Computed values

Q: What does mBEEF give for InGa3As4 (Amm2) (remark: doubtful: it includes the strain energy of another functional's geometry)?
A: The formation energy referenced to the P42/mnm phases of InAs and GaAs is 22.63 meV atom⁻¹.